DFT results

compound & space group & system & theory & remark & result \\
\hline
ordered Ba0.5Sr0.5O & P-3m1, trigonal & - & r2SCAN+rVV10 & doubtful: it includes the strain energy of another functional's geometry & energy of formation -2.91 eV per atom \\
Ti2Fe3Al & P4/mmm, tetragonal & +3% uniaxial strain along [001] & PBEsol & - & volume 12.4 Å³ per atom \\
Mo3Ge & P6_3/mmc, hexagonal & - & HSE06 & - & volume 15.1 Å³ per atom \\
Ta4TiFe & C2/m & - & SevenNet-0 (machine-learned potential) & without LO-TO splitting & top optical phonon 213 cm⁻¹ \\
ordered Hg0.5Zn0.5Se & Ima2, orthorhombic & - & PBEsol & - & energy of formation -0.41 eV per atom \\
In3GaSe3S & R3m, rhombohedral & +2.4% shear strain between [11-20] and [0001] & vdW-DF2 & - & mean electron mass 0.08 electron masses \\
C6H8N2O4S & P21/m & - & HSE06+D3 & doubtful: two programs disagree under rVV10 & lattice constant b 6.486 Å \\
LaAg6Si2 & P4/mmm, tetragonal & - & PBEsol & - & bulk modulus 110 GPa \\